First-principles data

* Ca<sub>2</sub>YNpO<sub>6</sub> [R3]: DFT (r2SCAN) m* of holes parallel to the (001) plane 38 m_e, m<sub>h</sub>* (∥ c) 31 m_e
* BaV(BO<sub>3</sub>)<sub>2</sub> [R-3]: r2SCAN+U m* of holes parallel to the (001) plane 2.4 m_e
* Cr<sub>2</sub>O<sub>5</sub> (dichromium pentoxide) [P2<sub>1</sub>2<sub>1</sub>2<sub>1</sub>]: r2SCAN+U a-axis hole effective mass 2.9 m_e, b-axis hole mass m<sub>h</sub>,b 6.2 m_e, m<sub>h</sub>* (∥ c) 8.6 m_e
* AsS5F [P1]: r2SCAN+rVV10 effective hole mass at 7 degrees from the direction perpendicular to the a–c plane 0.37 m_e, effective mass of holes at 9° to the a-axis 1.1 m_e, hole effective mass at 11 degrees from the direction perpendicular to the ab plane 3.2 m_e